{"formula": "Tl3Ac2NpS6", "sg": "#12", "xc": "r2SCAN+rVV10", "nearest neighbours (Np–S) [Å]": 2.83, "nearest neighbours (Ac–S) [Å]": 2.98, "nearest neighbours (Tl–S) [Å]": 3.22}
{"formula": "CuInSnSe4", "sg": "#82", "xc": "r2SCAN+rVV10", "nearest neighbours (Cu–Se) [Å]": 2.41, "nearest neighbours (Sn–Se) [Å]": 2.56, "nearest neighbours (In–Se) [Å]": 2.60}
{"formula": "BaCaSe2", "sg": "#166", "xc": "r2SCAN+rVV10", "nearest neighbours (Ca–Se) [Å]": 3.02, "nearest neighbours (Ba–Se) [Å]": 3.25}
{"formula": "Sr3AuGa", "sg": "#12", "xc": "r²SCAN", "nearest neighbours (Ga–Ga) [Å]": 2.54, "nearest neighbours (Sr–Au) [Å]": 3.20, "nearest neighbours (Sr–Ga) [Å]": 3.25}
{"formula": "FeRhF6", "sg": "P-31c", "xc": "r2SCAN+U", "nearest neighbours (Fe–F) [Å]": 1.94, "nearest neighbours (Rh–F) [Å]": 1.98}
{"formula": "MgHfNi2", "sg": "Fm-3m", "xc": "r²SCAN", "nearest neighbours (Hf–Ni) [Å]": 2.67, "nearest neighbours (Mg–Ni) [Å]": 2.67}
{"formula": "SrMg2Zn", "sg": "#129", "xc": "r²SCAN", "nearest neighbours (Mg–Zn) [Å]": 2.87, "nearest neighbours (Sr–Zn) [Å]": 3.26}
{"formula": "FeRuRh2", "sg": "#139", "xc": "r²SCAN", "nearest neighbours (Fe–Ru) [Å]": 2.65, "nearest neighbours (Rh–Rh) [Å]": 2.65}
{"formula": "La2Ni4AlSi", "sg": "#164", "xc": "r²SCAN", "nearest neighbours (Ni–Si) [Å]": 2.40, "nearest neighbours (Ni–Al) [Å]": 2.41, "nearest neighbours (La–Ni) [Å]": 2.87}
{"formula": "Li3Ce3PaSe8", "sg": "#166", "xc": "r2SCAN+rVV10", "nearest neighbours (Pa–Se) [Å]": 2.86, "nearest neighbours (Li–Se) [Å]": 2.88, "nearest neighbours (Ce–Se) [Å]": 2.96}
{"formula": "Cs3InBr6", "sg": "P42/m", "xc": "r2SCAN+rVV10", "nearest neighbours (In–Br) [Å]": 2.67, "nearest neighbours (Cs–Br) [Å]": 3.59}
{"formula": "VWO4", "sg": "#33", "xc": "r2SCAN+U", "nearest neighbours (W–O) [Å]": 1.88, "nearest neighbours (V–O) [Å]": 1.94}
{"formula": "Ba2TbO3Cl", "sg": "P4/nmm", "xc": "r²SCAN", "nearest neighbours (Tb–O) [Å]": 2.16, "nearest neighbours (Ba–O) [Å]": 2.49, "nearest neighbours (Tb–Cl) [Å]": 3.07}
{"formula": "C14H8N6S2", "sg": "P-1", "xc": "r2SCAN+rVV10", "nearest neighbours (C–H) [Å]": 1.08, "nearest neighbours (C–N) [Å]": 1.33, "nearest neighbours (N–S) [Å]": 1.61}
{"formula": "Fe3(HPO4)4·4H2O", "sg": "P21/c", "xc": "r2SCAN+U", "nearest neighbours (H–O) [Å]": 0.97, "nearest neighbours (P–O) [Å]": 1.52, "nearest neighbours (Fe–O) [Å]": 1.93}
{"formula": "Cs2SnIBr5", "sg": "#107", "xc": "r2SCAN+rVV10", "nearest neighbours (Sn–Br) [Å]": 2.62, "nearest neighbours (Sn–I) [Å]": 2.83, "nearest neighbours (Cs–Br) [Å]": 3.86}
{"formula": "Rb2Sr(SeO3)2", "sg": "#166", "xc": "r²SCAN", "nearest neighbours (Se–O) [Å]": 1.70, "nearest neighbours (Sr–O) [Å]": 2.51, "nearest neighbours (Rb–O) [Å]": 3.01}
{"formula": "Cs2TiBr4F2", "sg": "#12", "xc": "r2SCAN+rVV10", "nearest neighbours (Ti–F) [Å]": 1.83, "nearest neighbours (Ti–Br) [Å]": 2.54, "nearest neighbours (Cs–F) [Å]": 3.07}
{"formula": "BiIn2MoO8", "sg": "#65", "xc": "r²SCAN", "nearest neighbours (Mo–O) [Å]": 1.93, "nearest neighbours (Bi–O) [Å]": 2.12, "nearest neighbours (In–O) [Å]": 2.13}
{"formula": "ZnGa3ON3", "sg": "#1", "xc": "r²SCAN", "nearest neighbours (Ga–N) [Å]": 1.87, "nearest neighbours (Ga–O) [Å]": 1.91, "nearest neighbours (Zn–N) [Å]": 1.93}
{"formula": "Na3ThPa2Te6", "sg": "#2", "xc": "r2SCAN+rVV10", "nearest neighbours (Na–Te) [Å]": 3.06, "nearest neighbours (Pa–Te) [Å]": 3.11, "nearest neighbours (Th–Te) [Å]": 3.13}
{"formula": "ZrTi2Co3", "sg": "#123", "xc": "r²SCAN", "nearest neighbours (Ti–Co) [Å]": 2.57, "nearest neighbours (Zr–Co) [Å]": 2.78}
{"formula": "NiCrCl6", "sg": "#162", "xc": "r2SCAN+U+rVV10", "nearest neighbours (Cr–Cl) [Å]": 2.33, "nearest neighbours (Ni–Cl) [Å]": 2.34}
{"formula": "Cs2KSbBr6", "sg": "#14", "xc": "r2SCAN+rVV10", "nearest neighbours (Sb–Br) [Å]": 2.80, "nearest neighbours (K–Br) [Å]": 3.14, "nearest neighbours (Cs–Br) [Å]": 3.59}
{"formula": "RaTa2V2O11", "sg": "#166", "xc": "r²SCAN", "nearest neighbours (V–O) [Å]": 1.65, "nearest neighbours (Ta–O) [Å]": 1.90, "nearest neighbours (Ra–O) [Å]": 2.92}
{"formula": "Ga5As3S3", "sg": "#25", "xc": "r²SCAN", "nearest neighbours (Ga–S) [Å]": 2.21, "nearest neighbours (Ga–As) [Å]": 2.42}
{"formula": "CrSi4P4", "sg": "P1", "xc": "r²SCAN", "nearest neighbours (Si–P) [Å]": 2.22, "nearest neighbours (Cr–P) [Å]": 2.39}
{"formula": "Ti3NbIn2", "sg": "#123", "xc": "r²SCAN", "nearest neighbours (Ti–Nb) [Å]": 2.78, "nearest neighbours (Ti–In) [Å]": 2.94}
{"formula": "HfZr2NiIr2Ga3", "sg": "#38", "xc": "r²SCAN", "nearest neighbours (Ni–Ga) [Å]": 2.49, "nearest neighbours (Ir–Ga) [Å]": 2.71, "nearest neighbours (Hf–Ir) [Å]": 2.75, "nearest neighbours (Zr–Ir) [Å]": 2.77}
{"formula": "CaY2ScSe4", "sg": "#10", "xc": "r²SCAN", "nearest neighbours (Sc–Se) [Å]": 2.80, "nearest neighbours (Ca–Se) [Å]": 2.86, "nearest neighbours (Y–Se) [Å]": 2.86}
{"formula": "LaYNi3", "sg": "Cmcm", "xc": "r²SCAN", "nearest neighbours (Ni–Ni) [Å]": 2.36, "nearest neighbours (Y–Ni) [Å]": 2.82, "nearest neighbours (La–Ni) [Å]": 3.05}
{"formula": "YIn2AlS6", "sg": "C2/c", "xc": "r2SCAN+rVV10", "nearest neighbours (Al–S) [Å]": 2.25, "nearest neighbours (In–S) [Å]": 2.47, "nearest neighbours (Y–S) [Å]": 2.72}